## intermetallic Mn₂CoGa (Imm2)
DFT (r2SCAN) results
rms displacement along one axis at 298 K (Mn): 0.073 Å
rms displacement along one axis at 298 K (Co): 0.072 Å
rms displacement along one axis at 298 K (Ga): 0.077 Å

## Na₃Mg(CO₃)₂Cl (Fd3̄)
DFT (r2SCAN) results
rms displacement along one axis at 298 K (Na): 0.122 Å
rms displacement along one axis at 298 K (Mg): 0.086 Å
rms displacement along one axis at 298 K (C): 0.082 Å
rms displacement along one axis at 298 K (O): 0.104 Å
rms displacement along one axis at 298 K (Cl): 0.144 Å

## Na₃Rh(NO₂)₆ (R3̄m), hole carriers
r²SCAN + SOC results
Seebeck coefficient at 600 K (doping 1e+18 per cm³): 787 μV/K
Seebeck coefficient at 600 K (doping 1e+19 per cm³): 589 μV/K
Seebeck coefficient at 600 K (doping 1e+20 per cm³): 390 μV/K
Seebeck coefficient at 600 K (doping 1e+21 per cm³): 189 μV/K

## RbYTe₂ (rubidium yttrium telluride) (P6₃/mmc), hole carriers
r²SCAN + SOC results
Seebeck coefficient at 300 K (doping 1e+18 per cm³): 463 μV/K
Seebeck coefficient at 300 K (doping 1e+19 per cm³): 267 μV/K
Seebeck coefficient at 300 K (doping 1e+20 per cm³): 87 μV/K
Seebeck coefficient at 300 K (doping 1e+21 per cm³): 27 μV/K

## Gd₂GeB₂O₈ (Pbcn), T = 600 K
DFT (r2SCAN) results
median free path (heat carriers): 23 nm
median speed (heat carriers): 2.7 km/s
median lifetime (heat carriers): 8.0 ps

## YP3O9 (P21/m)
DFT (r2SCAN) results
electron Frohlich coupling: 2.53
electron polaron binding: 184 meV
electron polaron mass: 0.92 m_e
mean longitudinal polar phonon: 70 meV

## Ti₄GaC₂ (titanium gallium carbide) (Cmcm)
DFT (r2SCAN) results
vibrational free energy (50 K): 62 meV/atom
vibrational free energy (100 K): 61 meV/atom
vibrational free energy (200 K): 53 meV/atom
vibrational free energy (298 K): 38 meV/atom
vibrational free energy (600 K): -48 meV/atom
vibrational free energy (1000 K): -217 meV/atom

## ZrPtSi (zirconium platinum silicide) (Pnma)
r²SCAN + SOC results
remark: The undoped crystal's own electrons and holes change the coefficient by 10 μV/K or more up to 10²¹ per cm³ at 300 K, up to 10²¹ at 600 K and up to 10²¹ at 900 K, and the second set's often at heavier doping and lower temperature too. Those values, of which some even have their sign reversed, hang on the overlap, and on giving electrons and holes the same relaxation time. HSE06 gives these bands no gap
undoped carriers of each sign (300 K): 1.4e+20 per cm³
undoped carriers of each sign (600 K): 2.4e+20 per cm³
undoped carriers of each sign (900 K): 4.1e+20 per cm³

## Na₅AuO₄ (sodium gold oxide) (C2/m)
DFT (r2SCAN) results
rms displacement along one axis at 298 K (Na): 0.115 Å
rms displacement along one axis at 298 K (Au): 0.080 Å
rms displacement along one axis at 298 K (O): 0.100 Å

## TiCl₃ (titanium chloride) (C2/c)
r²SCAN+U+rVV10 results
energy of formation: -1.9 eV/atom
lab value: TiCl3 (phase not stated): formation enthalpy -172.3 kcal/mol, or -1.868 eV/atom (298 K, reduction equilibria)

## LiAlSe₂ (lithium aluminum selenide) (Pna2₁)
DFT (r2SCAN) results
percent change of axes for 1 percent of volume (a): 0.29
percent change of axes for 1 percent of volume (b): 0.40
percent change of axes for 1 percent of volume (c): 0.31

## BaMnCuAs₂ (barium manganese copper arsenide) (I4̄m2)
DFT-PBEsol results
electron phonon coupling lambda (carriers by spin, minority): 0.11
transport electron phonon coupling (carriers by spin, minority): 0.11

## In₂AlP₃ (indium aluminum phosphide) (I4̄m2), hole carriers
r²SCAN + SOC results
Seebeck coefficient at 600 K (doping 1e+18 per cm³): 604 μV/K
Seebeck coefficient at 600 K (doping 1e+19 per cm³): 407 μV/K
Seebeck coefficient at 600 K (doping 1e+20 per cm³): 224 μV/K
Seebeck coefficient at 600 K (doping 1e+21 per cm³): 96 μV/K

## PdO₂ (palladium oxide) (Pnnm)
DFT (r2SCAN) results
highest polar longitudinal frequency: 694 cm-1

## CsK₂Ho(PO₄)₂ (P3̄m1)
DFT (r2SCAN) results
rms displacement along one axis at 0 K (Cs): 0.046 Å
rms displacement along one axis at 0 K (K): 0.062 Å
rms displacement along one axis at 0 K (Ho): 0.031 Å
rms displacement along one axis at 0 K (P): 0.041 Å
rms displacement along one axis at 0 K (O): 0.068 Å

## Sr₂Fe₂OSe₂F₂ (I4/mmm)
DFT (r2SCAN) results
rms displacement at 298 K (Sr, c): 0.106 Å
rms displacement at 298 K (Sr, perpendicular to c): 0.086 Å
rms displacement at 298 K (Fe, c): 0.116 Å
rms displacement at 298 K (Fe, perpendicular to c): 0.090 Å
rms displacement at 298 K (O, c): 0.154 Å
rms displacement at 298 K (O, perpendicular to c): 0.080 Å

## Nb₂Se₉ (niobium selenide) (P1̄)
DFT (r2SCAN) results
mean electronic permittivity: 8.50
mean static permittivity: 13.3
mean polar phonon: 11 meV
mean phonon: 21 meV

## BiMgO(PO₄) (P2₁/c)
DFT (r2SCAN) results
static permittivity: 13

## zeta-Mn₂N, Mn 2p, reference: ferromagnetic MnP, in space group 62
DFT (r2SCAN) results
binding energy from the Fermi level: 638.88 eV
binding energy shift: 0.18 eV
initial state part of the shift: -0.15 eV
screening part of the shift: 0.33 eV

## BaCaZr₂O₆ (barium calcium zirconium oxide) (Imm2), hole carriers
HSE06 + SOC results
highest power factor over relaxation time (300 K): 23 ×10¹⁰ W/(m K² s)
highest power factor over relaxation time (600 K): 37 ×10¹⁰ W/(m K² s)
highest power factor over relaxation time (900 K): 43 ×10¹⁰ W/(m K² s)

## Sr₂BiGaO₆ (strontium bismuth gallium oxide) (I4/m), conduction-band electrons
r²SCAN + SOC results
remark: The undoped crystal's own electrons and holes change the coefficient by 10 μV/K or more up to 10¹⁸ per cm³ at 900 K, and the second set's often at heavier doping and lower temperature too. Those values hang on the gap, and on giving electrons and holes the same relaxation time. r2SCAN usually makes a gap too narrow. HSE06 gives these bands a gap of 1.80 eV
Seebeck coefficient at 600 K (doping 1e+18 per cm³): -447 μV/K
Seebeck coefficient at 600 K (doping 1e+19 per cm³): -254 μV/K
Seebeck coefficient at 600 K (doping 1e+20 per cm³): -96 μV/K

## Ca₂LaSbO₆ (P2₁/c), hole carriers
r²SCAN + SOC results
highest power factor over relaxation time (300 K): 12 ×10¹⁰ W/(m K² s)
highest power factor over relaxation time (600 K): 23 ×10¹⁰ W/(m K² s)
highest power factor over relaxation time (900 K): 28 ×10¹⁰ W/(m K² s)

## CuGaGeS₄ (I4̄), hole carriers
r²SCAN + SOC results
Seebeck coefficient at 600 K (doping 1e+18 per cm³): 798 μV/K
Seebeck coefficient at 600 K (doping 1e+19 per cm³): 599 μV/K
Seebeck coefficient at 600 K (doping 1e+20 per cm³): 402 μV/K
Seebeck coefficient at 600 K (doping 1e+21 per cm³): 209 μV/K

## fangite (Tl₃AsS₄)
r²SCAN+rVV10 results
vibrational free energy (50 K): 25 meV/atom
vibrational free energy (100 K): 16 meV/atom
vibrational free energy (200 K): -14 meV/atom
vibrational free energy (298 K): -54 meV/atom
vibrational free energy (600 K): -222 meV/atom
vibrational free energy (1000 K): -503 meV/atom